First-principles data

At the r²SCAN level, Ti₄Rh₂In₅ [P2/m] shows a volume of 18.7 Å³/atom. At the r²SCAN level, SrGe2O5 [P-1] shows a volume of 12.0 Å³/atom. According to r²SCAN, SrIr3 [R-3m] has a volume of 18.6 Å³/atom. At the r²SCAN level, Ba₂Sr₃Mg₃ [Immm] shows a volume of 43.3 Å³/atom. According to r2SCAN+rVV10, ErYO2Br2 [P4mm] has a volume of 19.9 Å³/atom. According to r2SCAN+U, SrCoPuO₆ [P3̄1c] has a volume of 13.9 Å³/atom. According to r²SCAN, Zr2Mn3Ga [P63/mmc] has a volume of 17.0 Å³/atom. At the r2SCAN+rVV10 level, C₄H₉CuNO₃ [P2₁/c] shows a volume of 8.1 Å³/atom.